First-principles data

r2SCAN run on EuCmV2O8 in #119 finished: mean net atomic charge of Eu from Bader analysis = 2.19 e, mean net Bader charge per curium atom = 2.25 e, mean net atomic charge of V from Bader analysis = 2.26 e, mean net atomic charge of O from Bader analysis = -1.12 e
r2SCAN run on SrLa2Mg in #71 finished: N(EF) = 1.07 per eV per atom
r2SCAN+rVV10 run on C10H12N2O10Zn2 in #14 finished: avg. Bader vol. (N) = 13.9 Å³, avg. Bader vol. (H) = 4.2 Å³, avg. Bader vol. (Zn) = 9.0 Å³, avg. Bader vol. (C) = 8.0 Å³, avg. Bader vol. (O) = 15.8 Å³
r2SCAN run on CeOs2B2 in Fddd (remark: metallic, and in good metals electrons carry most of the heat) finished: longitudinal elastic wave velocity (vl) = 4.56 km/s, shear-wave speed cs = 2.20 km/s, average acoustic velocity = 2.47 km/s, characteristic Debye temperature Θ = 299 K, glass limit of κ_lat = 0.82 W/m·K
r2SCAN run on Zr2CuGeSi3 in #63 finished: Re εr at 633 nm wavelength = 6.0, absorptive part ε2 of the complex permittivity for 633 nm light = 24
r2SCAN run on V2Cr2Mn in #63 finished: E_f = -0.07 eV/atom
r2SCAN+U run on MnInCl2F in #123 finished: total magnetic moment per atom = 0.00 Bohr magnetons per atom
r2SCAN run on LaScZn2Al2 in #164 finished: V/N = 20.8 Å3/atom
HSE06 run on Sr6Pt(CN2)2N3 in #18 finished: magnitude of the largest Pt magnetic moment within atomic spheres = 0.32 μB, magnitude of the largest N magnetic moment within atomic spheres = 0.24 μB
r2SCAN run on CaCu9Zn2 in #141 finished: V/N = 13.6 Å3/atom
r2SCAN+rVV10 run on BiIn2SnTe4 in #10, 119Sn nuclear gamma resonance (NGR) spectrum finished: isomer shift at Sn nuclei (CaSnO3 or SnO2 standard) = 3.38 mm/s, Sn quadrupole splitting = -0.02 mm/s
r2SCAN run on Rb3In3RuO8 in #166 finished: Curie-Weiss temperature θCW = -1.9 K
r2SCAN run on Au4In in Imma finished: Vzz(In) = 8.12 ×10²¹ V/m², electric field gradient asymmetry η at the indium nucleus = 0.22, absolute value of the nuclear quadrupole coupling constant of indium = 152 MHz, maximum indium nuclear quadrupole resonance (NQR) frequency = 25.2 MHz
r2SCAN+rVV10 run on Zn3Ga2Te6 in #5 finished: second-order elastic constant C46 = 2.1 GPa
r2SCAN run on Nb2V3Cr in #166 (remark: metallic, and in good metals electrons carry most of the heat) finished: ratio of bulk modulus to shear modulus = 3.14, longitudinal elastic wave velocity (vl) = 6.37 km/s, shear-wave speed cs = 3.01 km/s, average acoustic velocity = 3.39 km/s, characteristic Debye temperature Θ = 411 K, glass limit of κ_lat = 1.1 W/m·K
r2SCAN run on Ni6AsTe2 in I4mm finished: unscreened Drude ħω_p = 4.02 eV, lowest principal unscreened plasma frequency = 1.94 eV, lowest plasmon frequency = 18.67 eV, −Re(ε)/Im(ε) at a wavelength of 633 nm = 0.30, absorptance averaged over the solar spectrum in the opaque limit = 41 %, light transmittance τv of a 10 nm layer = 36 %